NbRuGe(11-20) surface (P-6m2), 4.2 Å thick layer by r²SCAN => surface energy σ 2.12 J/m^2